First-principles data

Crystal  Symmetry  Method  Result
AlTa₄Te₆Se₂  Imm2, #44  r²SCAN+rVV10  average volume of aluminum atoms by Bader partitioning 8.3 Å^3; average volume of tantalum atoms by Bader partitioning 15.7 Å^3; average volume of tellurium atoms by Bader partitioning 34.7 Å^3; average volume of selenium atoms by Bader partitioning 28.0 Å^3
MoNiPdPt intermetallic  P4mm, #99  r²SCAN  average volume of molybdenum atoms by Bader partitioning 13.0 Å^3; average volume of nickel atoms by Bader partitioning 11.4 Å^3; average volume of palladium atoms by Bader partitioning 14.9 Å^3; average volume of platinum atoms by Bader partitioning 16.6 Å^3